First-principles data

isolated neutral V–Co atom pair, lowest electronic state found, head-on collision, vs. center-of-mass energy
functional: scalar-relativistic ωB97M-V
remark: not checked against measurements
distance of closest approach r_0 at E = 1 eV: 1.584 angstrom
distance of closest approach r_0 at E = 3 eV: 1.443 angstrom
distance of closest approach r_0 at E = 10 eV: 1.277 angstrom
distance of closest approach r_0 at E = 30 eV: 1.105 angstrom
distance of closest approach r_0 at E = 100 eV: 0.891 angstrom
distance of closest approach r_0 at E = 300 eV: 0.694 angstrom

isolated neutral Si–Mn atom pair, lowest electronic state found, head-on collision, vs. center-of-mass energy
functional: scalar-relativistic LDA
remark: not checked against measurements
distance of closest approach r_0 at E = 1 eV: 1.577 angstrom
distance of closest approach r_0 at E = 3 eV: 1.502 angstrom
distance of closest approach r_0 at E = 10 eV: 1.338 angstrom
distance of closest approach r_0 at E = 30 eV: 1.127 angstrom
distance of closest approach r_0 at E = 100 eV: 0.889 angstrom
distance of closest approach r_0 at E = 300 eV: 0.670 angstrom

isolated neutral K–Hg atom pair, lowest electronic state found, head-on collision, vs. center-of-mass energy
functional: scalar-relativistic MP2
remark: not checked against measurements
distance of closest approach r_0 at E = 1 eV: 2.547 angstrom
distance of closest approach r_0 at E = 3 eV: 2.199 angstrom
distance of closest approach r_0 at E = 10 eV: 1.795 angstrom
distance of closest approach r_0 at E = 30 eV: 1.454 angstrom
distance of closest approach r_0 at E = 100 eV: 1.129 angstrom
distance of closest approach r_0 at E = 300 eV: 0.871 angstrom

an isolated pair of neutral Mg and I atoms, lowest electronic state found, head-on collision, by centre-of-mass energy
functional: scalar-relativistic Hartree-Fock
remark: not checked against measurements
distance of closest approach r_0 at E = 1 eV: 1.996 angstrom
distance of closest approach r_0 at E = 3 eV: 1.881 angstrom
distance of closest approach r_0 at E = 10 eV: 1.656 angstrom
distance of closest approach r_0 at E = 30 eV: 1.366 angstrom
distance of closest approach r_0 at E = 100 eV: 1.033 angstrom
distance of closest approach r_0 at E = 300 eV: 0.786 angstrom